Calculated properties

Compound  Symmetry  Method  V/N [Å³ per atom]
monoclinic AgMg$_{8}$Ni$_{15}$O$_{24}$  Cm, no. 8  r2SCAN+U  9